PBEsol run on Ge₃Si₂C (P3m1), (11-20) surface plane, 7.4 Å film finished: surface energy σ = 0.95 J/m^2
PET-OMAD-S (machine-learned potential) run on intermetallic AgCu₂Sn (Pmn2₁), (100) surface plane, 8.9 Å film finished: surface energy σ = 0.91 J/m^2
LDA run on gallium arsenide GaAs, (110) surface plane, 12.2 Å film (remark: doubtful: it includes the strain energy of another functional's geometry) finished: surface energy σ = 0.78 J/m^2 [lab value: surface energy = 0.86 J/m² (zinc-blende, (110) face)]
PBE run on stishovite (SiO₂) (P4₂/mnm), (001) surface plane, 8.0 Å film (remark: doubtful: it includes the strain energy of another functional's geometry) finished: surface energy σ = 2.40 J/m^2 [lab value: SiO2 (amorphous): mean surface energy = 0.26 J/m² (296 K, total surface energy, anhydrous, heat of solution)]
EAM (force field) run on face-centered cubic Pb, (001) surface plane, 14.8 Å film finished: surface energy σ = 0.61 J/m^2 [lab value: Pb (fcc, Fm-3m): mean surface energy = 0.6 J/m²]
PBE run on In2GaAs3 (Cc), (010) surface, 19.0 Å film (remark: doubtful: it includes the strain energy of another functional's geometry) finished: surface energy σ = 0.48 J/m^2
PBE run on Au (Fm-3m), (001) surface, 16.3 Å film (remark: doubtful: it includes the strain energy of another functional's geometry) finished: surface energy σ = 1.15 J/m^2 [lab value: Au (Fm-3m): mean surface energy = 1.39 J/m² (at the melting point)]
r²SCAN run on tetragonal HfO₂, (100) surface plane, 8.9 Å film (remark: doubtful: it includes the strain energy of another functional's geometry) finished: surface energy σ = 1.76 J/m^2
LDA run on hafnium niobium nitride Hf₅NbN₆ (C2/m), (100) surface plane, 14.2 Å film (remark: doubtful: it includes the strain energy of another functional's geometry) finished: surface energy σ = 3.32 J/m^2
PET-OMAD-S (machine-learned potential) run on intermetallic Au₂AgSn (Cmcm), (001) surface plane, 7.4 Å film finished: surface energy σ = 0.61 J/m^2
PBEsol run on titanium niobium nitride TiNbN₂ (I4₁/amd), (001) surface plane, 4.3 Å film finished: surface energy σ = 1.50 J/m^2
BLYP run on vanadium nitride VN (P6₃mc), (11-20) surface plane, 8.9 Å film finished: surface energy σ = 1.20 J/m^2
MACE-MPA-0 (machine-learned potential) run on zeta′-Ag₂Ga, (10-10) surface plane, 20.3 Å film finished: surface energy σ = 0.75 J/m^2
PET-OMat-S (machine-learned potential) run on MoSi2C3 (Imm2), (010) surface, 19.3 Å film finished: surface energy σ = 1.59 J/m^2
WC run on CaBe2As2 (P-3m1), (11-20) surface, 3.9 Å film (remark: doubtful: it includes the strain energy of another functional's geometry) finished: surface energy σ = 0.79 J/m^2
PBE run on intermetallic Fe₃Ni₂ (C2/m), (001) surface plane, 5.5 Å film finished: surface energy σ = 2.30 J/m^2